Relaxed structures from a DFT study of the aqueous half-reaction [VO2F2]⁻ + H2O + e⁻ ⇌ [VOF2(OH)2]²⁻

They can include metastable forms and fragments. Learned potentials proposed many of the starting structures.

A dissolved species (2 F, 2 H, 3 O and 1 V atoms, charge -2, doublet), relaxed in B3LYP-D4 in a continuum of water:
8
pbc="F F F"
V 0.032 -0.271 -0.281
F -1.389 0.65 0.668
F 1.842 -0.742 -0.761
O -0.825 -1.239 -1.283
O 0.444 -1.058 1.425
O 0.45 1.459 -1.009
H -0.28 -0.869 2.041
H -0.273 2.07 -0.8

A dissolved species (2 F, 2 H, 3 O and 1 V atoms, charge -2, doublet), relaxed in B3LYP-D4 in a continuum of water:
8
pbc="F F F"
V -0.236 0.312 -0.276
F -0.295 1.811 0.941
F -2.145 0.538 -0.387
O 1.227 -0.302 0.835
O -0.629 -1.568 -0.516
O 0.387 0.875 -1.675
H 0.14 -2.109 -0.282
H 1.551 0.444 1.36

A dissolved species (2 F, 2 H, 3 O and 1 V atoms, charge -2, doublet), relaxed in B3LYP-D4 in a continuum of water:
8
pbc="F F F"
V -0.081 0.222 0.221
F -0.104 1.286 -1.399
F 0.126 -1.348 1.337
O -0.487 1.346 1.338
O 1.807 0.053 -0.099
O -1.567 -0.715 -0.559
H 2.064 0.66 -0.81
H -1.758 -1.504 -0.03

A dissolved species (2 F, 2 H, 3 O and 1 V atoms, charge -2, doublet), relaxed in B3LYP-D4 in a continuum of water:
8
pbc="F F F"
V -0.188 0.161 -0.524
F -2.075 0.194 -0.924
F -0.244 2.027 -1.004
O 0.526 -0.622 -1.763
O -0.712 -1.161 0.792
O 1.215 0.737 0.685
H -0.013 -1.394 1.421
H 1.491 0.058 1.318

A dissolved species with 12 outer waters (2 F, 26 H, 15 O and 1 V atoms, charge -2, doublet), relaxed in B3LYP-D4 in a continuum of water:
44
pbc="F F F"
V -0.422 0.475 -0.459
F -1.773 1.438 0.6
F 1.302 -0.056 -1.163
O -1.402 -0.506 -1.308
O 0.191 -0.25 1.211
O -0.06 2.157 -1.294
H -0.451 -0.202 1.95
H -0.769 2.808 -1.149
O 0.206 1.981 -3.936
H 0.122 2.876 -4.296
H 0.156 2.093 -2.941
O 3.115 -3.456 0.575
H 3.623 -3.655 1.376
H 3.334 -2.513 0.362
O 2.541 0.207 2.383
H 2.596 -0.413 3.125
H 1.639 0.047 1.976
O -0.915 -3.297 3.384
H -0.364 -3.254 2.557
H -0.298 -3.548 4.087
O -1.519 -0.562 3.518
H -2.359 -0.427 3.026
H -1.364 -1.534 3.514
O -3.92 2.459 -2.974
H -4.001 3.092 -3.704
H -3.294 1.764 -3.308
O 3.523 -0.805 0.027
H 3.34 -0.441 0.928
H 2.711 -0.547 -0.479
O -2.163 0.529 -3.791
H -1.953 0.091 -2.934
H -1.344 1.046 -3.98
O -2.737 3.593 -0.709
H -3.161 3.208 -1.51
H -2.506 2.817 -0.156
O 0.4 -2.946 1.045
H 1.351 -3.175 0.933
H 0.37 -1.953 1.052
O -3.665 0.048 1.826
H -4.312 0.674 2.185
H -3.019 0.604 1.327
O 5.829 0.223 -1.056
H 5.001 -0.152 -0.667
H 6.421 -0.537 -1.152

A dissolved species with 12 outer waters (2 F, 26 H, 15 O and 1 V atoms, charge -2, doublet), relaxed in B3LYP-D4 in a continuum of water:
44
pbc="F F F"
V 0.491 -0.476 0.963
F -0.772 -0.038 2.354
F 2.136 -0.48 -0.096
O -0.431 -1.489 0.055
O 1.541 -1.301 2.308
O 0.352 1.363 0.455
H 1.078 -1.408 3.158
H -0.533 1.703 0.683
O -2.592 1.885 0.135
H -2.364 1.939 -0.822
H -2.826 0.935 0.256
O 2.308 2.913 1.544
H 2.489 3.587 0.873
H 1.587 2.357 1.148
O 0.742 2.712 -1.864
H 0.653 2.24 -0.993
H -0.147 2.595 -2.258
O -3.131 -0.857 0.303
H -2.199 -1.157 0.195
H -3.575 -1.131 -0.514
O 3.233 -2.781 -0.844
H 3.879 -2.64 -1.552
H 2.886 -1.885 -0.612
O 3.404 -3.248 1.964
H 3.515 -3.235 0.993
H 2.726 -2.54 2.119
O 0.627 -3.851 -1.042
H 1.571 -3.589 -1.071
H 0.193 -3.066 -0.645
O 1.907 0.313 -2.685
H 1.584 1.233 -2.543
H 2.062 -0.003 -1.768
O -1.842 1.795 -2.545
H -2.49 1.913 -3.255
H -1.506 0.862 -2.629
O -0.712 -0.676 -2.634
H 0.221 -0.388 -2.774
H -0.706 -0.989 -1.703
O -4.725 3.479 0.775
H -3.972 2.889 0.518
H -5.468 3.176 0.233
O -0.424 -1.28 4.659
H -0.111 -0.626 5.301
H -0.66 -0.755 3.857

A dissolved species with 12 outer waters (2 F, 28 H, 16 O and 1 V atoms, charge -2, doublet), relaxed in B3LYP-D4 in a continuum of water:
47
pbc="F F F"
V 0.54 -0.619 -1.132
F 1.758 -1.812 -0.231
F 2.14 -0.017 -2.06
O -0.313 -1.525 -2.168
O -0.423 -0.575 0.538
O -0.068 1.213 -1.328
O 3.5 2.147 1.028
H -0.265 -1.363 1.078
H -0.88 1.374 -0.824
H 2.821 2.558 0.442
H 3.859 1.4 0.495
O -3.064 -0.051 0.577
H -2.088 -0.232 0.513
H -3.151 0.414 1.437
O 2.191 1.412 3.282
H 2.712 1.676 2.476
H 2.419 2.07 3.956
O 0.67 -3.959 0.891
H 0.477 -3.737 1.815
H 1.125 -3.161 0.525
O -3.732 -2.731 0.481
H -3.55 -1.763 0.56
H -2.937 -3.096 0.022
O 2.803 2.383 -3.15
H 2.62 1.465 -2.852
H 2.51 2.906 -2.375
O 4.39 0.067 -0.595
H 5.069 0.414 -1.193
H 3.585 -0.028 -1.156
O -5.983 -3.154 -1.008
H -5.17 -3.007 -0.459
H -6.582 -3.65 -0.43
O 1.621 3.178 -0.708
H 0.951 2.457 -0.899
H 1.105 3.961 -0.467
O -0.348 1.6 2.156
H -0.326 0.817 1.546
H 0.511 1.568 2.635
O -0.033 2.205 -3.867
H -0.145 1.827 -2.957
H 0.927 2.378 -3.894
O -1.512 -3.734 -0.837
H -1.169 -2.988 -1.374
H -0.797 -3.884 -0.176
O -2.898 1.364 3.04
H -2.942 0.766 3.8
H -1.929 1.467 2.848

A dissolved species with 12 outer waters (2 F, 28 H, 16 O and 1 V atoms, charge -2, doublet), relaxed in B3LYP-D4 in a continuum of water:
47
pbc="F F F"
V 0.495 -0.219 0.07
F 0.495 -1.641 1.416
F 1.903 -1.156 -0.854
O -0.801 -0.7 -0.804
O -0.252 0.967 1.422
O 1.048 1.404 -0.858
O 2.574 0.305 1.477
H -0.508 0.486 2.224
H 0.652 2.183 -0.438
H 2.48 1.252 1.703
H 3.349 0.239 0.884
O -2.389 1.241 -2.073
H -1.687 1.632 -2.631
H -1.921 0.486 -1.655
O -3.139 -2.076 -0.612
H -2.269 -1.63 -0.756
H -3.582 -2.075 -1.473
O -1.76 -1.84 2.897
H -2.395 -1.229 2.456
H -0.93 -1.764 2.376
O -3.698 -0.335 1.53
H -3.648 -0.913 0.738
H -3.361 0.539 1.218
O 1.518 2.851 2.097
H 0.776 2.212 1.899
H 1.451 3.033 3.046
O 4.401 -0.254 -0.655
H 3.541 -0.706 -0.82
H 4.252 0.64 -1.039
O 0.118 1.672 -3.343
H 0.655 2.32 -3.821
H 0.528 1.59 -2.434
O -2.571 2.076 0.629
H -2.568 1.941 -0.343
H -1.683 1.729 0.916
O -0.284 -1.108 -3.595
H -0.476 -1.156 -2.637
H -0.088 -0.155 -3.715
O 2.706 -3.066 1.918
H 1.904 -2.528 1.719
H 3.439 -2.442 1.815
O 3.491 2.206 -1.606
H 3.736 2.927 -1.007
H 2.579 1.924 -1.309
O -2.748 -4.024 1.397
H -2.396 -3.359 2.03
H -2.937 -3.481 0.604
